Crystal & Case & Method & Remark & Total energy referenced to the bulk rutile structure (space group P42/mnm) [meV per cation] & Parent-crystal energy referenced to the bulk P42/mnm rutile phase [meV per cation] \\
\hline
free-standing slab model of the anatase (I41/amd) TiO$_{2}$ (112) surface containing 6 cation layers & without adsorbed species & LDA on r2SCAN+rVV10 geometries & not checked against measurements; these methods wrongly put other TiO2 phases below rutile & 294.4 & -35.8 \\